Calculated properties

| crystal | case | functional | shortest O-Mo distance [Å] | Bader charge of the O solute [e] | Voronoi volume of the O solute [Å³] |
|---|---|---|---|---|---|
| interstitial O at the 52.2° Σ75 asymmetric GB in bcc Mo with (3 4̄ 0)/(2 1̄1 10) planes | position 88 in the MLIP stability order of 142 sites (most stable = 1), coverage of 0.67 solute atoms per nm² | r2SCAN meta-GGA | 1.96 | -1.25 | 10.7 |